1. Si6C4SnGe [Cm]: r2SCAN meta-GGA mean Sn–neighbor distance (3 nearest neighbors) 2.196 Å, mean Ge–neighbor distance (3 nearest neighbors) 2.040 Å